compound	symmetry	functional	remark	surface energy σ [J m⁻²]
V3NbO10(100) slab	#31	r2SCAN	-	0.47
α-TeO2(201) slab	-	r2SCAN	-	0.47
Cs12H11FS6Se4Te(011) slab	#6	r2SCAN+rVV10	-	0.28
PtRbCs5Te2(310) slab	#62	r2SCAN+rVV10	perhaps lowered by a distortion	0.28